aqueous cleavage of the Si-Si bond of SiF3-SiH2PH2 (a cluster model of phosphorus-doped silicon) by F⁻, 3 added explicit waters, c(etchant) = 1 mol/L, along the associative path; DLPNO-CCSD(T)/CBS//B3LYP-D4 plus ωB97M-V/SMD solvation (remark: this method missed its lab check); Gibbs energy of the first intermediate relative to the separated reactants (adduct, 25 °C) -18.7 kJ/mol; Gibbs energy of the second transition state relative to the separated reactants (Si-O forms, 25 °C) 2.8 kJ/mol; Gibbs energy of the second intermediate relative to the separated reactants (adduct, 25 °C) 3.3 kJ/mol; Gibbs energy of the third transition state relative to the separated reactants (Si-Si breaks and 2 H transfers, 25 °C) 54.4 kJ/mol; Gibbs energy of the product complex relative to the separated reactants (25 °C) -132.9 kJ/mol